{"compound": "cubic Mo3Sb", "space_group": "Pm-3n", "method": "PBEsol", "electronic density of states near the Fermi level (within about 0.2 eV) [states/eV per atom]": 0.596, "isotropic shear modulus μ (Hill approximation) [GPa]": 104.4, "polycrystalline Young's modulus (Hill) [GPa]": 273.6, "c11 [GPa]": 417.2, "c12 [GPa]": 151.9, "c44 [GPa]": 88.90}
{"compound": "orthorhombic CrNi5", "space_group": "Cmmm", "method": "r2SCAN", "electronic density of states near the Fermi level (within about 0.2 eV) [states/eV per atom]": 1.034, "spin polarization near EF [%]": 6.38, "highest spin magnetic moment among all atomic sites [μ_B]": 2.488}
{"compound": "Ga2Si", "space_group": "C2/m", "method": "PBEsol", "electronic density of states near the Fermi level (within about 0.2 eV) [states/eV per atom]": 0.371, "Drude plasma energy ħω_p averaged over directions [eV]": 11.43, "directionally averaged resistivity–mean free path product [10⁻¹⁶ Ω m²]": 5.787}
{"compound": "PbCrF6", "space_group": "R-3", "system": "on the lattice of CaCrF6", "method": "PBEsol", "electronic density of states near the Fermi level (within about 0.2 eV) [states/eV per atom]": 0.883, "spin polarization near EF [%]": 100, "highest spin magnetic moment among all atomic sites [μ_B]": 1.713}
{"compound": "trigonal HfMo3C2N2", "space_group": "P-3m1", "system": "lattice fixed to that of NbMo3C2N2", "method": "LDA", "electronic density of states near the Fermi level (within about 0.2 eV) [states/eV per atom]": 0.235}
{"compound": "NiAs-type SnCu", "space_group": "P63/mmc", "system": "shear strain of +4.5% between the [0001] and [11-20] directions", "method": "optB88-vdW", "electronic density of states near the Fermi level (within about 0.2 eV) [states/eV per atom]": 0.362, "mean magnitude of the group velocity on the Fermi surface [10⁵ m/s]": 11.21, "energy difference ΔE with respect to the unstrained lattice [meV/atom]": 4.059, "tangential stress [GPa]": 1.577}
{"compound": "monoclinic NbAl", "space_group": "P21/m", "method": "PBEsol", "electronic density of states near the Fermi level (within about 0.2 eV) [states/eV per atom]": 0.574, "mean magnitude of the group velocity on the Fermi surface [10⁵ m/s]": 3.929, "isotropic shear modulus μ (Hill approximation) [GPa]": 63.08, "polycrystalline Young's modulus (Hill) [GPa]": 166.2, "ν_VRH": 0.317, "polycrystalline longitudinal sound velocity [km s⁻¹]": 6.238}
{"compound": "tetragonal Sc2As", "space_group": "P4/nmm", "method": "HSE06", "electronic density of states near the Fermi level (within about 0.2 eV) [states/eV per atom]": 0.586, "isotropic shear modulus μ (Hill approximation) [GPa]": 63.68, "polycrystalline Young's modulus (Hill) [GPa]": 154.9, "c11 [GPa]": 158.7, "c12 [GPa]": 54.77, "c13 [GPa]": 43.66}
{"compound": "hexagonal NbVCN", "space_group": "P-6m2", "method": "optB88-vdW", "electronic density of states near the Fermi level (within about 0.2 eV) [states/eV per atom]": 0.608, "spin polarization near EF [%]": 25.07, "highest spin magnetic moment among all atomic sites [μ_B]": 0.479}
{"compound": "tetragonal IrCuPt4", "space_group": "I422", "system": "lattice fixed to that of IrCuAl4", "method": "rSCAN", "electronic density of states near the Fermi level (within about 0.2 eV) [states/eV per atom]": 1.081}
{"compound": "rhombohedral tantalum diselenide", "space_group": "R-3m", "method": "r2SCAN+D3(BJ)", "electronic density of states near the Fermi level (within about 0.2 eV) [states/eV per atom]": 0.531, "mean magnitude of the group velocity on the Fermi surface [10⁵ m/s]": 5.050}
{"compound": "tetragonal ordered Mg0.4Hg0.6O", "space_group": "I4/mmm", "method": "r2SCAN", "electronic density of states near the Fermi level (within about 0.2 eV) [states/eV per atom]": 0.258}